At the PET-OMAD-S (machine-learned potential) level, ordered Zn$_{0.25}$Cd$_{0.75}$S in P-43m shows a ΔE$_{mix}$ vs. F-43m ZnS and F-43m CdS of 9.179 meV atom⁻¹.